Simulation summary

monolayer SnSe2/1T-TaSe2 by r2SCAN+rVV10 with HSE06 band edges (remark: this method failed a lab check: a barrier's change between two contacts, against spectra) → electron barrier 0.22 eV, hole barrier 1.215 eV
BeTe(110) deposited on CuInSe2(110), fit 2 by r2SCAN+rVV10 (remark: this method missed its lab check) → valence offset (film less substrate) -0.45 eV, conduction offset (film less substrate) 1.56 eV
Al0.5Ga0.5As0.5P0.5/Ge heterojunction, strained to GaAs (110) by HSE06+SOC (remark: this method failed a lab check: barrier for electrons) → electron barrier from the first layer into the second -0.204 eV
La3S4 on 3C-SiC(001) by r2SCAN meta-GGA → interface energy 2.04 J/m²
amorphous GaTbO3 on monolayer WSe2 by r2SCAN with hybrid band edges (remark: a learned potential made the glass; this method failed its lab check; 4f levels left out) → electron barrier 1.194 eV, hole barrier 2.238 eV
Im-3m Mo(111) on R-3m YOF(0001) by r2SCAN+rVV10 → shortest distance across 2.31 Å, interface dipole 1.05 eV
amorphous Zr0.9Y0.1O1.95 gate dielectric on AlGaAs2 by r2SCAN meta-GGA (remark: a learned potential made the glass; this method failed its lab check) → insulator density 5.237 g/cm³, insulator's optical permittivity 4.391
β-AlInxGa1−xO3 (x = 0.5)/β-AlGaO3 heterojunction, strained to β-Ga2O3 (001) by a dielectric-dependent hybrid+SOC → electron barrier from the first layer into the second 0.730 eV, calculated first layer's gap 5.142 eV, calculated second layer's gap 6.044 eV
Ge1−xSnx (x = 0.09375)/MgS heterojunction, strained to GaAs (110) by HSE06+SOC (remark: this method failed a lab check: barrier for electrons) → electron barrier from the first layer into the second 0.655 eV
Mg5Ga2 on SiGe(001) by r2SCAN with HSE06 band edges (remark: this method failed its lab check) → electron barrier 0.49 eV, hole barrier 0.54 eV
ZrSi2(021) grown on BaCu2Se2(101) by r2SCAN+rVV10 → shortest distance across 2.27 Å, interface dipole 0.61 eV
fluorine interstitial at the interface between In0.5Al0.5As and the InP(001) substrate, at a coverage of 1.43 × 10¹⁴ atoms cm⁻² by HSE06 hybrid DFT → energy relative to the main interface site (as an interstitial, in the interior of InP) 0.72 eV, energy relative to the main interface site (as an interstitial, in the interface) 0.00 eV, energy relative to the main interface site (as an interstitial, in the interior of In0.5Al0.5As) -0.01 eV